Relaxed structures from a DFT study of a W vacancy near the interface of h-BN on monolayer WSe2

They can include metastable forms and reference structures, such as a clean host or a free molecule. Learned potentials proposed many of the starting structures, and made any amorphous part.

A periodic cell (B84N84Se32W15, charge +1, net moment 3 μB), relaxed in r2SCAN+rVV10:
215
Lattice="13.1978 0 0 0 11.4296 0 0 0 16.7688" pbc="T T T"
Se 11.837 1.542 1.547
Se 0.283 4.405 1.546
Se 1.946 1.542 1.646
Se 8.589 1.528 1.559
Se 3.631 4.32 1.597
Se 6.955 4.382 1.551
Se 10.225 4.388 1.572
Se 1.992 7.191 1.554
Se 5.283 7.202 1.556
Se 8.585 7.231 1.574
Se 11.884 7.255 1.567
Se 0.375 10.113 1.595
Se 6.941 10.078 1.565
Se 10.241 10.095 1.571
Se 5.261 1.481 1.65
Se 3.645 10.109 1.654
W 6.983 0.542 3.238
W 0.252 0.622 3.239
W 10.23 0.572 3.238
W 5.36 3.411 3.238
W 8.578 3.428 3.238
W 11.868 3.429 3.239
W 1.885 3.466 3.238
W 0.323 6.289 3.238
W 3.637 6.258 3.238
W 6.931 6.271 3.238
W 10.241 6.292 3.238
W 2.021 9.062 3.238
W 5.327 9.084 3.238
W 8.589 9.14 3.238
W 11.896 9.152 3.238
Se 1.945 1.542 4.832
Se 5.26 1.481 4.825
Se 3.645 10.109 4.822
Se 8.589 1.528 4.918
Se 11.837 1.542 4.931
Se 3.631 4.32 4.88
Se 0.283 4.406 4.931
Se 6.955 4.382 4.926
Se 10.225 4.388 4.905
Se 1.992 7.191 4.923
Se 5.283 7.202 4.921
Se 8.585 7.231 4.903
Se 11.884 7.255 4.91
Se 0.375 10.113 4.883
Se 6.941 10.078 4.912
Se 10.241 10.095 4.906
B 2.417 0.103 8.326
B 9.015 0.103 8.345
N 3.831 0.375 8.315
N 10.43 0.375 8.329
B 0.06 0.919 8.348
B 6.659 0.919 8.349
N 1.474 1.191 8.34
B 4.302 1.735 8.326
B 10.901 1.736 8.346
N 5.716 2.008 8.341
B 1.946 2.551 8.335
N 3.359 2.824 8.32
N 9.958 2.824 8.34
B 6.188 3.368 8.34
B 12.787 3.368 8.348
N 1.003 3.64 8.336
N 7.602 3.64 8.344
B 3.83 4.184 8.329
B 10.429 4.185 8.346
N 5.245 4.457 8.325
N 11.844 4.457 8.337
B 1.474 5.001 8.334
B 8.073 5.001 8.344
N 2.888 5.274 8.332
N 9.486 5.274 8.349
B 5.716 5.818 8.341
B 12.314 5.818 8.345
N 0.531 6.09 8.325
N 7.13 6.09 8.329
B 1.003 7.451 8.339
B 7.602 7.451 8.346
B 5.245 8.267 8.347
N 0.06 8.539 8.33
N 6.659 8.539 8.334
B 2.888 9.084 8.338
N 4.303 9.355 8.334
N 10.902 9.355 8.349
B 0.531 9.9 8.332
B 7.13 9.9 8.339
N 1.945 10.172 8.323
N 8.544 10.172 8.336
B 4.773 10.716 8.328
B 11.372 10.716 8.34
N 6.187 10.989 8.335
N 12.786 10.989 8.334
N 8.072 1.191 8.359
N 12.316 2.008 8.355
B 8.544 2.551 8.353
B 3.359 6.635 8.354
B 9.958 6.634 8.366
N 4.773 6.906 8.358
N 11.372 6.906 8.365
N 2.417 7.723 8.351
N 9.016 7.723 8.365
B 11.844 8.266 8.353
B 9.487 9.083 8.355
N 2.415 0.107 11.623
N 9.014 0.107 11.623
B 3.829 0.379 11.623
B 10.428 0.379 11.623
N 0.058 0.923 11.623
N 6.657 0.923 11.623
B 1.472 1.195 11.623
B 8.071 1.196 11.623
N 4.3 1.74 11.623
N 10.899 1.74 11.623
B 5.714 2.012 11.623
B 12.313 2.012 11.623
N 1.944 2.556 11.623
N 8.542 2.556 11.623
B 3.358 2.828 11.623
B 9.956 2.828 11.623
N 6.186 3.373 11.623
N 12.784 3.373 11.623
B 1.001 3.645 11.623
B 7.6 3.645 11.623
N 3.829 4.189 11.623
N 10.428 4.189 11.623
B 5.243 4.461 11.623
B 11.842 4.461 11.623
N 1.472 5.005 11.623
N 8.071 5.005 11.623
B 2.886 5.278 11.623
B 9.485 5.278 11.623
N 5.714 5.822 11.623
N 12.313 5.822 11.623
B 0.529 6.094 11.623
B 7.128 6.094 11.623
N 3.357 6.638 11.623
N 9.956 6.638 11.623
B 4.771 6.91 11.623
B 11.37 6.91 11.623
N 1.001 7.455 11.623
N 7.6 7.455 11.623
B 2.415 7.727 11.623
B 9.014 7.727 11.623
N 5.243 8.271 11.623
N 11.842 8.271 11.623
B 0.058 8.543 11.623
B 6.657 8.543 11.623
N 2.886 9.087 11.623
N 9.485 9.087 11.623
B 4.3 9.36 11.623
B 10.899 9.36 11.623
N 0.529 9.904 11.623
N 7.128 9.904 11.623
B 1.943 10.176 11.623
B 8.542 10.176 11.623
N 4.771 10.72 11.623
N 11.37 10.72 11.623
B 6.186 10.992 11.623
B 12.784 10.992 11.623
B 2.417 0.103 14.919
B 9.015 0.103 14.901
N 3.831 0.375 14.931
N 10.43 0.375 14.917
B 0.06 0.919 14.898
B 6.659 0.919 14.896
N 1.474 1.191 14.906
N 8.072 1.191 14.887
B 4.302 1.735 14.919
B 10.901 1.736 14.9
N 5.716 2.008 14.904
N 12.316 2.008 14.891
B 1.946 2.551 14.911
B 8.544 2.551 14.893
N 3.36 2.824 14.925
N 9.958 2.824 14.906
B 6.188 3.368 14.905
B 12.787 3.368 14.898
N 1.003 3.64 14.91
N 7.602 3.64 14.902
B 3.831 4.184 14.916
B 10.429 4.185 14.899
N 5.245 4.457 14.92
N 11.844 4.457 14.908
B 1.474 5.001 14.912
B 8.073 5.001 14.902
N 2.888 5.274 14.913
N 9.487 5.274 14.896
B 5.716 5.818 14.904
B 12.314 5.818 14.9
N 0.531 6.09 14.921
N 7.13 6.09 14.916
B 3.359 6.634 14.892
B 9.958 6.634 14.88
N 4.773 6.906 14.887
N 11.372 6.906 14.881
B 1.003 7.451 14.906
B 7.602 7.451 14.899
N 2.417 7.723 14.895
N 9.016 7.723 14.881
B 5.245 8.266 14.898
B 11.844 8.266 14.892
N 0.06 8.539 14.915
N 6.659 8.539 14.911
B 2.889 9.083 14.907
B 9.487 9.083 14.891
N 4.303 9.355 14.911
N 10.902 9.355 14.897
B 0.532 9.9 14.913
B 7.13 9.9 14.906
N 1.945 10.172 14.923
N 8.544 10.172 14.91
B 4.773 10.716 14.917
B 11.373 10.716 14.906
N 6.187 10.989 14.91
N 12.786 10.989 14.912

A periodic cell (B84N84Se32W15), relaxed in r2SCAN+rVV10:
215
Lattice="13.1978 0 0 0 11.4296 0 0 0 16.7688" pbc="T T T"
Se 4.514 2.715 1.542
Se 2.819 5.535 1.549
Se 2.911 11.28 1.542
Se 6.194 11.311 1.538
Se 1.192 2.659 1.584
Se 7.796 2.744 1.563
Se 11.042 2.748 1.569
Se 12.716 5.505 1.567
Se 6.144 5.6 1.554
Se 9.44 5.598 1.58
Se 1.137 8.376 1.602
Se 4.436 8.433 1.575
Se 7.796 8.442 1.565
Se 11.12 8.467 1.612
Se 9.442 11.31 1.576
Se 12.752 11.331 1.637
W 6.155 1.776 3.22
W 9.421 1.781 3.245
W 12.668 1.761 3.207
W 1.184 4.582 3.233
W 4.502 4.622 3.209
W 7.784 4.646 3.235
W 12.767 7.402 3.21
W 6.131 7.502 3.222
W 9.441 7.497 3.247
W 7.786 10.343 3.234
W 4.512 10.398 3.163
W 2.908 1.765 3.253
W 11.066 4.621 3.259
W 2.802 7.396 3.264
W 11.051 10.395 3.301
Se 2.811 11.333 4.823
Se 1.182 2.655 4.878
Se 4.535 2.745 4.894
Se 7.777 2.743 4.904
Se 11.066 2.714 4.924
Se 2.849 5.494 4.904
Se 12.746 5.539 4.919
Se 6.125 5.604 4.888
Se 9.421 5.594 4.917
Se 1.239 8.359 4.885
Se 7.778 8.442 4.903
Se 11.127 8.433 4.894
Se 4.447 8.47 4.856
Se 6.124 11.304 4.889
Se 9.374 11.318 4.926
Se 12.67 11.262 4.905
B 3.101 0.57 8.324
N 4.516 0.844 8.321
N 11.114 0.844 8.343
B 0.745 1.387 8.336
B 7.344 1.388 8.341
N 2.159 1.66 8.324
N 8.758 1.66 8.34
B 4.986 2.204 8.334
N 6.401 2.477 8.333
N 12.999 2.476 8.337
B 2.63 3.02 8.332
B 9.23 3.021 8.349
N 4.044 3.294 8.347
B 0.273 3.837 8.345
B 6.872 3.837 8.343
N 1.687 4.109 8.33
N 8.287 4.11 8.34
B 2.159 5.471 8.338
B 8.759 5.471 8.349
N 3.574 5.743 8.348
B 6.401 6.286 8.34
B 13.001 6.286 8.348
N 1.216 6.558 8.336
N 7.815 6.559 8.336
B 4.044 7.103 8.331
B 10.644 7.103 8.348
N 5.459 7.375 8.325
N 12.058 7.375 8.34
B 1.687 7.92 8.331
B 8.286 7.92 8.345
N 3.101 8.191 8.323
N 9.7 8.191 8.339
B 5.93 8.736 8.334
B 12.53 8.736 8.341
B 3.572 9.552 8.327
B 10.173 9.552 8.346
N 4.987 9.825 8.322
N 11.586 9.825 8.336
N 2.63 10.64 8.344
B 5.459 11.185 8.331
B 12.059 11.185 8.339
N 0.275 0.028 8.355
N 6.874 0.028 8.351
B 9.701 0.571 8.35
B 11.586 2.204 8.35
N 10.643 3.294 8.368
B 4.516 4.654 8.354
B 11.115 4.654 8.372
N 5.93 4.925 8.355
N 12.529 4.925 8.367
N 10.173 5.743 8.367
N 0.744 9.009 8.352
N 7.343 9.009 8.358
B 1.217 10.368 8.35
B 7.816 10.369 8.362
N 9.229 10.64 8.364
B 0.272 0.032 11.617
B 6.871 0.032 11.614
N 3.1 0.576 11.61
N 9.699 0.576 11.621
B 4.514 0.848 11.61
B 11.113 0.848 11.621
N 0.744 1.393 11.617
N 7.342 1.393 11.615
B 2.158 1.665 11.613
B 8.757 1.665 11.619
N 4.986 2.209 11.61
N 11.585 2.209 11.622
B 6.4 2.481 11.613
B 12.999 2.481 11.619
N 2.629 3.025 11.612
N 9.228 3.025 11.62
B 4.043 3.298 11.611
B 10.642 3.298 11.622
N 0.272 3.842 11.619
N 6.871 3.842 11.614
B 1.686 4.114 11.615
B 8.285 4.114 11.618
N 4.514 4.658 11.612
N 11.113 4.658 11.622
B 5.928 4.93 11.613
B 12.527 4.931 11.621
N 2.158 5.475 11.615
N 8.756 5.475 11.62
B 3.571 5.747 11.612
B 10.171 5.747 11.622
N 6.4 6.291 11.614
N 12.999 6.291 11.62
B 1.215 6.564 11.617
B 7.814 6.563 11.618
N 4.043 7.108 11.612
N 10.642 7.108 11.623
B 5.457 7.38 11.613
B 12.056 7.38 11.621
N 1.686 7.924 11.615
N 8.285 7.924 11.619
B 3.1 8.196 11.612
B 9.699 8.196 11.621
N 5.928 8.74 11.613
N 12.527 8.74 11.621
B 0.744 9.012 11.617
B 7.342 9.012 11.616
N 3.572 9.557 11.61
N 10.171 9.556 11.622
B 4.985 9.829 11.611
B 11.585 9.829 11.621
N 1.215 10.373 11.615
N 7.814 10.373 11.617
B 2.629 10.645 11.611
B 9.228 10.645 11.62
N 5.457 11.189 11.61
N 12.056 11.189 11.621
N 0.276 0.028 14.884
N 6.875 0.028 14.869
B 3.103 0.571 14.888
B 9.703 0.572 14.896
N 4.518 0.845 14.886
N 11.116 0.845 14.908
B 0.747 1.387 14.898
B 7.346 1.389 14.886
N 2.161 1.66 14.897
N 8.76 1.661 14.899
B 4.988 2.205 14.881
B 11.587 2.205 14.897
N 6.402 2.477 14.891
N 13.001 2.477 14.905
B 2.631 3.021 14.89
B 9.231 3.022 14.893
N 4.045 3.294 14.87
N 10.644 3.294 14.879
B 0.275 3.837 14.894
B 6.873 3.838 14.886
N 1.689 4.11 14.9
N 8.288 4.111 14.898
B 4.517 4.654 14.868
B 11.116 4.654 14.875
N 5.931 4.926 14.87
N 12.53 4.926 14.878
B 2.16 5.471 14.891
B 8.76 5.471 14.893
N 3.575 5.743 14.876
N 10.174 5.743 14.881
B 6.402 6.287 14.889
B 13.002 6.287 14.896
N 1.218 6.559 14.899
N 7.816 6.56 14.901
B 4.045 7.104 14.89
B 10.645 7.104 14.902
N 5.46 7.376 14.898
N 12.059 7.375 14.911
B 1.688 7.921 14.896
B 8.288 7.921 14.895
N 3.103 8.192 14.896
N 9.702 8.192 14.909
B 5.931 8.737 14.89
B 12.531 8.737 14.905
N 0.746 9.009 14.88
N 7.345 9.009 14.876
B 3.573 9.553 14.887
B 10.174 9.553 14.903
N 4.989 9.825 14.895
N 11.588 9.825 14.913
B 1.218 10.369 14.876
B 7.817 10.369 14.872
N 2.631 10.64 14.866
N 9.231 10.641 14.883
B 5.46 11.186 14.883
B 12.06 11.186 14.907

A periodic cell (B84N84Se32W15), relaxed in r2SCAN+rVV10:
215
Lattice="13.1978 0 0 0 11.4296 0 0 0 16.7688" pbc="T T T"
Se 11.331 1.229 1.516
Se 12.967 4.047 1.505
Se 6.443 4.13 1.546
Se 8.062 1.249 1.557
Se 4.776 1.299 1.604
Se 3.107 4.07 1.56
Se 9.71 4.086 1.584
Se 1.407 6.87 1.571
Se 4.737 6.917 1.563
Se 11.325 6.923 1.564
Se 8.037 6.972 1.56
Se 3.027 9.735 1.612
Se 6.32 9.838 1.587
Se 9.662 9.807 1.58
Se 12.96 9.756 1.552
Se 1.675 1.063 2.019
W 12.809 0.193 3.232
W 6.41 0.344 3.232
W 9.704 0.302 3.232
W 8.05 3.143 3.232
W 11.385 3.092 3.232
W 4.822 3.185 3.232
W 1.394 3.286 3.232
W 12.953 5.91 3.232
W 3.094 5.956 3.232
W 6.415 6.008 3.232
W 9.682 6.008 3.232
W 1.387 8.761 3.233
W 4.68 8.8 3.232
W 11.326 8.826 3.232
W 7.999 8.868 3.232
Se 1.674 1.063 4.447
Se 8.062 1.249 4.907
Se 11.331 1.229 4.949
Se 4.775 1.298 4.86
Se 3.107 4.07 4.904
Se 6.443 4.129 4.918
Se 9.709 4.086 4.881
Se 1.407 6.87 4.895
Se 4.737 6.917 4.902
Se 11.325 6.923 4.901
Se 8.037 6.972 4.905
Se 3.027 9.735 4.853
Se 6.32 9.838 4.877
Se 9.662 9.807 4.885
Se 12.96 9.756 4.913
Se 12.967 4.047 4.96
B 2.572 0.194 8.296
N 3.985 0.467 8.313
N 10.583 0.468 8.347
B 0.214 1.012 8.297
N 1.628 1.285 8.267
B 4.458 1.827 8.317
B 11.055 1.829 8.342
N 5.871 2.101 8.344
N 12.469 2.102 8.319
B 2.101 2.646 8.296
N 3.514 2.917 8.313
B 6.341 3.461 8.346
B 12.94 3.462 8.329
N 1.157 3.734 8.313
N 7.756 3.733 8.347
B 3.985 4.278 8.333
N 5.398 4.55 8.349
B 1.629 5.095 8.333
B 8.227 5.094 8.346
N 3.042 5.367 8.332
N 9.641 5.367 8.348
B 3.514 6.728 8.347
B 1.158 7.543 8.341
B 7.756 7.543 8.345
N 2.571 7.816 8.333
N 9.17 7.816 8.345
B 5.399 8.36 8.344
N 0.215 8.631 8.339
N 6.814 8.632 8.339
B 3.043 9.176 8.317
B 9.641 9.177 8.345
N 4.457 9.448 8.322
N 11.056 9.448 8.339
B 0.686 9.992 8.319
B 7.284 9.993 8.342
N 2.099 10.265 8.315
B 4.928 10.809 8.32
B 11.526 10.809 8.332
N 6.342 11.082 8.337
N 12.94 11.082 8.309
B 9.169 0.196 8.363
B 6.813 1.013 8.354
N 8.227 1.284 8.38
B 8.698 2.644 8.361
N 10.113 2.917 8.352
B 10.583 4.278 8.351
N 11.997 4.55 8.354
B 5.87 5.911 8.359
B 12.469 5.911 8.366
N 0.685 6.182 8.353
N 7.284 6.182 8.35
B 10.113 6.728 8.359
N 4.928 7 8.37
N 11.527 7 8.382
B 11.999 8.359 8.354
N 8.698 10.265 8.352
N 2.569 0.2 11.617
N 9.168 0.2 11.617
B 3.984 0.472 11.617
B 10.582 0.472 11.617
N 0.213 1.016 11.617
N 6.811 1.016 11.617
B 1.627 1.288 11.617
B 8.225 1.288 11.617
N 4.455 1.833 11.617
N 11.054 1.833 11.617
B 5.869 2.105 11.617
B 12.468 2.105 11.617
N 2.098 2.649 11.617
N 8.697 2.649 11.617
B 3.512 2.921 11.617
B 10.111 2.921 11.617
N 6.34 3.466 11.617
N 12.939 3.465 11.617
B 1.155 3.738 11.617
B 7.754 3.738 11.617
N 3.983 4.282 11.617
N 10.582 4.282 11.617
B 5.397 4.554 11.617
B 11.996 4.554 11.617
N 1.627 5.098 11.617
N 8.225 5.098 11.617
B 3.041 5.37 11.617
B 9.639 5.37 11.617
N 5.869 5.915 11.617
N 12.468 5.915 11.617
B 0.684 6.187 11.617
B 7.283 6.187 11.617
N 3.512 6.731 11.617
N 10.111 6.731 11.617
B 4.926 7.003 11.617
B 11.525 7.003 11.617
N 1.155 7.547 11.617
N 7.754 7.548 11.617
B 2.569 7.82 11.617
B 9.168 7.82 11.617
N 5.397 8.364 11.617
N 11.996 8.364 11.617
B 0.213 8.636 11.617
B 6.811 8.636 11.617
N 3.04 9.18 11.617
N 9.639 9.18 11.617
B 4.455 9.453 11.617
B 11.053 9.452 11.617
N 0.684 9.997 11.617
N 7.283 9.997 11.617
B 2.098 10.269 11.617
B 8.697 10.269 11.617
N 4.926 10.813 11.617
N 11.525 10.813 11.617
B 6.34 11.085 11.617
B 12.939 11.085 11.617
B 2.573 0.194 14.937
B 9.169 0.196 14.87
N 3.985 0.467 14.92
N 10.583 0.467 14.886
B 0.214 1.012 14.936
B 6.813 1.013 14.879
N 8.227 1.284 14.853
B 4.458 1.827 14.916
B 11.055 1.828 14.891
N 5.871 2.101 14.889
N 12.47 2.102 14.915
B 2.101 2.646 14.938
B 8.698 2.644 14.872
N 3.514 2.917 14.92
N 10.113 2.917 14.881
B 6.342 3.461 14.887
B 12.941 3.462 14.904
N 1.157 3.734 14.921
N 7.756 3.733 14.886
B 3.985 4.278 14.901
B 10.583 4.278 14.882
N 5.398 4.55 14.885
N 11.997 4.55 14.879
B 1.629 5.095 14.901
B 8.227 5.094 14.887
N 3.042 5.367 14.901
N 9.641 5.367 14.886
B 5.87 5.911 14.874
B 12.469 5.911 14.867
N 0.685 6.182 14.881
N 7.284 6.182 14.883
B 3.514 6.728 14.887
B 10.113 6.728 14.874
N 4.928 6.999 14.864
N 11.527 7 14.851
B 1.158 7.543 14.892
B 7.756 7.543 14.889
N 2.571 7.816 14.9
N 9.171 7.816 14.888
B 5.399 8.36 14.889
B 11.999 8.359 14.879
N 0.215 8.631 14.895
N 6.814 8.631 14.894
B 3.043 9.176 14.917
B 9.641 9.177 14.888
N 4.457 9.448 14.911
N 11.056 9.448 14.895
B 0.687 9.992 14.914
B 7.284 9.993 14.891
N 2.099 10.265 14.918
N 8.698 10.265 14.881
B 4.928 10.809 14.913
B 11.526 10.809 14.902
N 6.342 11.082 14.896
N 12.94 11.082 14.924
N 1.628 1.284 14.966

A periodic cell (B84N84Se32W15), relaxed in r2SCAN+rVV10:
215
Lattice="13.1978 0 0 0 11.4296 0 0 0 16.7688" pbc="T T T"
Se 0.395 0.64 1.531
Se 10.302 0.619 1.521
Se 11.993 3.45 1.534
Se 0.502 6.186 1.514
Se 3.812 6.237 1.54
Se 10.38 6.324 1.532
Se 2.161 9.022 1.523
Se 8.734 9.177 1.532
Se 7.02 0.617 1.575
Se 2.205 3.298 1.62
Se 5.439 3.383 1.577
Se 8.695 3.454 1.573
Se 7.072 6.325 1.554
Se 12.108 9.185 1.555
Se 5.383 9.254 1.619
Se 2.985 0.106 3.099
W 0.414 2.521 3.233
W 10.355 2.499 3.214
W 2.162 5.29 3.211
W 5.45 5.324 3.229
W 12.011 5.342 3.2
W 8.735 5.379 3.213
W 0.562 8.076 3.169
W 3.805 8.108 3.229
W 7.096 8.241 3.213
W 10.406 8.232 3.188
W 8.711 11.071 3.216
W 11.978 11.162 3.17
W 3.935 2.468 3.34
W 7.064 2.483 3.274
W 5.502 11.172 3.342
Se 0.406 0.632 4.841
Se 2.141 9.058 4.822
Se 12.122 9.192 4.793
Se 10.353 0.6 4.882
Se 2.131 3.39 4.892
Se 8.744 3.481 4.894
Se 11.98 3.474 4.892
Se 0.492 6.227 4.873
Se 3.794 6.235 4.901
Se 7.095 6.336 4.878
Se 10.395 6.344 4.867
Se 5.423 9.147 4.893
Se 8.761 9.162 4.875
Se 7.158 0.586 4.978
Se 5.479 3.499 4.984
Se 3.956 0.665 5.183
B 9.439 0.374 8.345
B 0.481 1.189 8.338
B 11.324 2.006 8.335
N 12.737 2.279 8.331
B 8.966 2.824 8.349
N 10.38 3.095 8.327
B 0.01 3.639 8.337
B 10.852 4.456 8.327
N 12.266 4.729 8.322
N 9.909 5.544 8.338
B 12.738 6.089 8.328
B 10.381 6.905 8.322
N 5.196 7.178 8.349
N 11.795 7.177 8.309
B 1.425 7.722 8.336
B 8.024 7.721 8.343
N 2.84 7.993 8.35
N 9.438 7.993 8.323
B 12.266 8.538 8.314
N 0.482 8.81 8.32
N 7.081 8.81 8.34
B 9.91 9.354 8.324
N 11.322 9.627 8.324
B 0.953 10.171 8.335
N 8.966 10.444 8.332
B 11.795 10.987 8.339
N 0.011 11.258 8.345
B 2.836 0.373 8.379
N 4.253 0.646 8.408
N 10.853 0.646 8.351
B 7.082 1.19 8.375
N 1.896 1.462 8.354
N 8.495 1.463 8.351
B 4.725 2.008 8.391
N 6.139 2.279 8.381
B 2.366 2.823 8.36
N 3.782 3.095 8.365
B 6.61 3.641 8.374
N 1.424 3.912 8.36
N 8.023 3.912 8.369
B 4.252 4.457 8.367
N 5.667 4.729 8.367
B 1.895 5.273 8.363
B 8.495 5.273 8.361
N 3.31 5.544 8.367
B 6.139 6.09 8.363
N 0.954 6.361 8.351
N 7.553 6.361 8.37
B 3.781 6.905 8.355
B 5.667 8.538 8.355
B 3.309 9.354 8.36
N 4.724 9.627 8.379
B 7.553 10.17 8.351
N 2.368 10.443 8.357
B 5.196 10.985 8.398
N 6.609 11.259 8.382
N 2.835 0.372 11.639
N 9.434 0.371 11.617
B 4.248 0.644 11.646
B 10.848 0.644 11.611
N 0.478 1.188 11.62
N 7.077 1.188 11.638
B 1.892 1.46 11.633
B 8.491 1.46 11.626
N 4.72 2.004 11.648
N 11.319 2.005 11.611
B 6.134 2.277 11.642
B 12.733 2.276 11.615
N 2.363 2.821 11.634
N 8.962 2.821 11.621
B 3.777 3.093 11.641
B 10.377 3.093 11.613
N 0.007 3.637 11.614
N 6.606 3.637 11.635
B 1.421 3.91 11.622
B 8.02 3.909 11.625
N 4.249 4.454 11.635
N 10.848 4.454 11.607
B 5.663 4.726 11.633
B 12.262 4.726 11.607
N 1.892 5.27 11.618
N 8.491 5.27 11.616
B 3.306 5.542 11.626
B 9.905 5.542 11.608
N 6.134 6.086 11.626
N 12.733 6.086 11.603
B 0.949 6.359 11.61
B 7.548 6.359 11.62
N 3.777 6.903 11.623
N 10.376 6.903 11.603
B 5.191 7.175 11.627
B 11.791 7.175 11.601
N 1.421 7.719 11.61
N 8.02 7.719 11.616
B 2.835 7.991 11.621
B 9.434 7.991 11.608
N 5.663 8.536 11.63
N 12.262 8.536 11.601
B 0.478 8.808 11.608
B 7.077 8.808 11.625
N 3.306 9.352 11.629
N 9.905 9.352 11.607
B 4.72 9.624 11.636
B 11.319 9.624 11.604
N 0.949 10.168 11.616
N 7.548 10.168 11.627
B 2.363 10.44 11.629
B 8.962 10.441 11.617
N 5.192 10.985 11.644
N 11.79 10.985 11.607
B 0.007 11.257 11.614
B 6.606 11.257 11.638
B 2.834 0.362 14.939
B 9.437 0.363 14.882
N 10.85 0.635 14.857
B 0.478 1.177 14.902
B 7.078 1.178 14.918
N 1.893 1.451 14.931
N 8.493 1.451 14.904
B 4.721 1.995 14.949
B 11.321 1.995 14.879
N 6.136 2.267 14.931
N 12.734 2.267 14.887
B 2.363 2.811 14.926
B 8.963 2.812 14.892
N 3.779 3.084 14.939
N 10.377 3.084 14.892
B 0.008 3.627 14.89
B 6.607 3.628 14.906
N 1.421 3.9 14.896
N 8.02 3.9 14.878
B 4.249 4.444 14.911
B 10.849 4.444 14.881
N 5.664 4.717 14.912
N 12.263 4.717 14.884
B 1.893 5.261 14.873
B 8.492 5.261 14.864
N 3.307 5.532 14.879
N 9.906 5.532 14.865
B 6.136 6.078 14.889
B 12.735 6.078 14.87
N 0.951 6.349 14.851
N 7.55 6.349 14.861
B 3.778 6.894 14.88
B 10.378 6.893 14.874
N 5.193 7.166 14.898
N 11.792 7.166 14.877
B 1.423 7.71 14.867
B 8.021 7.709 14.882
N 2.837 7.981 14.867
N 9.435 7.982 14.881
B 5.663 8.527 14.902
B 12.264 8.527 14.871
N 0.479 8.798 14.875
N 7.078 8.798 14.908
B 3.306 9.342 14.897
B 9.907 9.343 14.877
N 4.72 9.615 14.902
N 11.32 9.615 14.861
B 0.95 10.159 14.887
B 7.55 10.159 14.906
N 2.365 10.431 14.909
N 8.964 10.432 14.891
B 5.192 10.974 14.93
B 11.793 10.976 14.86
N 0.008 11.246 14.87
N 6.606 11.247 14.917
N 4.25 0.634 14.964
